DFT results

DFT (PBEsol) predicts that a (110)-oriented FeCo$_4$Pt$_5$ surface (Pmmm, No. 47) (film thickness 8.6 Å) has an electronic DOS in a window of about ±0.2 eV centered on the Fermi energy of 1.096 states/eV per atom, a spin polarisation in the vicinity of the Fermi level of -60.67 % and a highest spin moment of any atom of 3.081 Bohr magnetons.
HISS predicts that a (110)-oriented Hf$_2$NbGa surface (P4/mmm, No. 123) (film thickness 7.3 Å) has an electronic DOS in a window of about ±0.2 eV centered on the Fermi energy of 0.740 states/eV per atom.
HSE06 hybrid DFT predicts that O incorporated on the F sublattice (OF) in α-CaF$_2$ (12.5% O-doped) (remark: doubtful: the cell's symmetry or starting geometry may have kept it from a lower structure) has a calculated max. energy gap near E$_F$ of 6.556 eV and a calculated E$_{gap}$ (HOMO-LUMO) of 0.000 eV. Experiment gives undoped CaF2 (fluorite, Fm-3m) a band gap of 12.0 eV.
r2SCAN meta-GGA predicts that Pd substituting for Ca in CaGeO3 perovskite (Pnma) (1 in 8) has a net spin magnetisation per cell of 2 Bohr magnetons and a highest spin moment of any atom of 1.328 Bohr magnetons.